DFT results

* Hf2TiSe6 (space group C2/m), neutral Se vacancy (VSe) (next to 1 Hf and 2 Ti), 27-site supercell, all Δμ = 0 relative to the elemental phases: SevenNet-0 (machine-learned potential) (remark: doubtful: it includes the strain energy of another functional's geometry) defect formation enthalpy ΔHf 1.79 eV
* CoAgAl2 (space group P4/mmm), neutral Al-on-Co antisite, under -2.4% of biaxial strain in the (001) plane (on the ordered crystal's own axes), 32-atom cell, from the pure elements: GGA-PBEsol defect formation enthalpy ΔHf 1.85 eV
* MgCu4Sn (space group F-43m), neutral Mg-on-Sn antisite, 24-atom cell, from the pure elements: PET-MAD-S 1.6 (machine-learned potential) defect formation enthalpy ΔHf -0.17 eV
* Hf2CS (space group R-3m), neutral interstitial H (H_{i}), 28-site supercell, all Δμ = 0 relative to the elemental phases: GGA-PBE defect formation enthalpy ΔHf 0.90 eV
* Zr4WC5 (space group R-3m), neutral Zr vacancy (VZr) (site 2 of 2), 30-site supercell, all Δμ = 0 relative to the elemental phases: PET-OMat-S (machine-learned potential) defect formation enthalpy ΔHf 8.44 eV
* rhodium metal (space group P63/mmc), neutral monovacancy (VRh) (site 2 of 2), 36-site supercell, all Δμ = 0 relative to the elemental phases: GGA-PBEsol defect formation enthalpy ΔHf 2.12 eV
* ZrSSe, neutral Zr vacancy (VZr) (next to 2 S and 4 Se) in a sheet, 36-site supercell, all Δμ = 0 relative to the elemental phases: GGA-PBEsol defect formation enthalpy ΔHf 6.45 eV
* HfZrN2 (space group P-3m1), neutral N vacancy (VN) (next to 3 Hf and 3 Zr), 32-site supercell, all Δμ = 0 relative to the elemental phases: PET-OMat-S (machine-learned potential) defect formation enthalpy ΔHf 3.46 eV